Simulation summary

r²SCAN+SOC run on SrGa12O19 (P63/mmc), holes finished: maximum power factor per unit relaxation time (PF/τ) at 300 K = 9.5 ×10¹⁰ W/(m K² s), maximum power factor per unit relaxation time (PF/τ) at 600 K = 15 ×10¹⁰ W/(m K² s), maximum power factor per unit relaxation time (PF/τ) at 900 K = 17 ×10¹⁰ W/(m K² s)
HSE06+SOC run on CuSnSbSe3 (P21/m), holes finished: (S²σ/τ)_max at T = 600 K subject to abs(S) ≥ 100 μV/K = 34 ×10¹⁰ W/(m K² s)
HSE06+SOC run on hexagonal WMoS4 (#187), holes finished: (S²σ/τ)_max at T = 600 K subject to abs(S) ≥ 100 μV/K = 8.8 ×10¹⁰ W/(m K² s), (S²σ/τ)_max at T = 900 K subject to abs(S) ≥ 100 μV/K = 19 ×10¹⁰ W/(m K² s)
HSE06+SOC run on monoclinic BiMgVO5 (#14), electrons finished: maximum power factor per unit relaxation time (PF/τ) at 600 K = 12 ×10¹⁰ W/(m K² s), maximum power factor per unit relaxation time (PF/τ) at 900 K = 12 ×10¹⁰ W/(m K² s)
r²SCAN+SOC run on trigonal Ca4Bi2O9 (#165), holes finished: maximum power factor per unit relaxation time (PF/τ) at 300 K = 12 ×10¹⁰ W/(m K² s), maximum power factor per unit relaxation time (PF/τ) at 600 K = 14 ×10¹⁰ W/(m K² s), maximum power factor per unit relaxation time (PF/τ) at 900 K = 13 ×10¹⁰ W/(m K² s)
HSE06+SOC run on Ge3SeS2 (P21/m), electrons finished: maximum power factor per unit relaxation time (PF/τ) at 900 K = 97 ×10¹⁰ W/(m K² s)
HSE06+SOC run on 6H-CdI2 (#156), electrons finished: maximum power factor per unit relaxation time (PF/τ) at 300 K = 9.3 ×10¹⁰ W/(m K² s), maximum power factor per unit relaxation time (PF/τ) at 600 K = 26 ×10¹⁰ W/(m K² s), maximum power factor per unit relaxation time (PF/τ) at 900 K = 48 ×10¹⁰ W/(m K² s)
r²SCAN+SOC run on hexagonal Zr2N2S (#194), holes (remark: The undoped crystal's own electrons and holes change the coefficient by 10 μV/K or more up to 10¹⁸ per cm³ at 900 K, and the second set's often at heavier doping and lower temperature too. Those values hang on the gap, and on giving electrons and holes the same relaxation time. r2SCAN usually makes a gap too narrow. HSE06 gives these bands a gap of 1.43 eV) finished: maximum power factor per unit relaxation time (PF/τ) at 600 K = 7.5 ×10¹⁰ W/(m K² s), maximum power factor per unit relaxation time (PF/τ) at 900 K = 13 ×10¹⁰ W/(m K² s)
r²SCAN+SOC run on monoclinic In2ThBr6 (#15), holes finished: maximum power factor per unit relaxation time (PF/τ) at 600 K = 14 ×10¹⁰ W/(m K² s), maximum power factor per unit relaxation time (PF/τ) at 900 K = 16 ×10¹⁰ W/(m K² s)
HSE06+SOC run on orthorhombic GeO2 (#40), holes (remark: The holes are so heavy that they may hop rather than move in bands, which the calculation assumes) finished: maximum power factor per unit relaxation time (PF/τ) at 300 K = 9.4 ×10¹⁰ W/(m K² s), maximum power factor per unit relaxation time (PF/τ) at 600 K = 11 ×10¹⁰ W/(m K² s), maximum power factor per unit relaxation time (PF/τ) at 900 K = 10 ×10¹⁰ W/(m K² s)
HSE06+SOC run on Ca4Nb2O9 (P21/c), holes (remark: The holes are so heavy that they may hop rather than move in bands, which the calculation assumes) finished: maximum power factor per unit relaxation time (PF/τ) at 300 K = 6.6 ×10¹⁰ W/(m K² s), maximum power factor per unit relaxation time (PF/τ) at 600 K = 7.0 ×10¹⁰ W/(m K² s), maximum power factor per unit relaxation time (PF/τ) at 900 K = 6.9 ×10¹⁰ W/(m K² s)
HSE06+SOC run on Bi4SnTe7 (P-3m1), holes finished: maximum power factor per unit relaxation time (PF/τ) at 900 K = 15 ×10¹⁰ W/(m K² s)